According to DFT-r2SCAN, a Ga atom (bonded to 4 O; 3.89 Å from the defect) at interstitial H (charge -1; as a hydroxyl; nearest metals Ga at 2.4 Å, Zn at 2.5 Å, Zn at 2.5 Å, In at 2.6 Å and In at 3.1 Å) in amorphous InGaZnO4 of low density (5.24 g/cm³) (remark: such values missed their lab check; a learned potential made the glass; metals trap two of the electrons, and in HSE06 such forms are almost never as stable as charge +1; includes a lasting rearrangement of the glass) has a quadrupole coupling C_Q of ⁷¹Ga of -10.7 MHz and a field-gradient asymmetry η of 0.72.